crystal; symmetry; system; theory; remark; ΔEf [eV/atom]; measured
PtNb2S4Se2; C2/m; sheet, 1 layer; LDA; doubtful: it includes the strain energy of another functional's geometry; -0.8; -
Ca4FeMnNiC5; Cm; -; PET-OMat-S (machine-learned potential); -; -0.1; -
tetragonal CaCuAl; I4/mmm; -; PBEsol; -; -0.2; -
NiZrGeAs; P4/nmm; -; MACE-MPA-0 (machine-learned potential); -; -0.7; -
Zr2VSe6; R-3; -; r2SCAN+D3(BJ); -; -1.3; -
monoclinic Ti4Tl3InSn4; Cm; -; r2SCAN; -; 0.0; -
tetragonal HfNi4P2; P42/mnm; -; r2SCAN; -; -0.8; -
cubic Ti2Co6B; Fm-3m; -; PBEsol; -; -0.4; -
tetragonal PtNi5; P4/mmm; -; mBEEF; doubtful: it includes the strain energy of another functional's geometry; 0.0; -
monoclinic K2MoCl4Br2; C2/m; -; PBEsol; -; -1.4; -
monoclinic Fe2Pt2Cu3Ni3; Pm; -; MACE-MPA-0 (machine-learned potential); -; 0.0; -
rhombohedral AuSnBi; R3; -; r2SCAN; -; 0.0; -
tetragonal MgHf2Ni2; P4/mbm; -; HSE06; doubtful: it includes the strain energy of another functional's geometry; -0.4; -
tetragonal Ni2HfGe2; P4/nmm; -; r2SCAN+rVV10; -; -0.5; -
trigonal HfTi2Mn8Zn; P3m1; -; PET-OMat-S (machine-learned potential); -; -0.2; -
YAlO3; Imma; -; r2SCAN; -; -3.7; YAlO3 (perovskite, Pnma): formation enthalpy = -1813.4 kJ/mol (298 K)
In3Se; R-3m; -; rev-vdW-DF2; doubtful: it includes the strain energy of another functional's geometry; -0.2; -
Ti2SiGe3; C2; -; PBEsol; -; -0.5; -
Zr2S3Se; C2/m; -; rVV10; -; -1.6; -
SrPd2In; R-3m; -; PBEsol; -; -0.6; -
orthorhombic Sr2Au2Sb; Immm; -; BLYP; -; -0.9; -
trigonal Ta2Ti2Cu3; P3m1; -; LDA; -; 0.0; -
rhombohedral Te2Se; R3m; -; r2SCAN+D3(BJ); -; 0.0; -
monoclinic ordered Mg0.75Zn0.25O; Pm; -; r2SCAN; doubtful: it includes the strain energy of another functional's geometry; -2.6; -
rhombohedral Hf2ZrTi5N8; R3m; -; HSE06; -; -1.8; -
tetragonal HgZnSTe; P-4m2; -; HSE06; doubtful: it includes the strain energy of another functional's geometry; -0.4; -
orthorhombic LaCuO3; Ama2; -; MACE-MPA-0 (machine-learned potential); -; -2.2; -
MgHf2In3; P4/mmm; -; PBEsol; -; -0.2; -
MnSnNi6; Fm-3m; -; PBEsol; -; -0.1; -
hexagonal Y3Au2Al3; P-62m; -; HSE06; doubtful: it includes the strain energy of another functional's geometry; -0.7; -
rhombohedral BaBi2O4; R-3m; ultrathin sheet, 1-layer; rVV10; -; -1.8; -
tetragonal ZrAg2In; P4mm; -; LDA; doubtful: it includes the strain energy of another functional's geometry; -0.1; -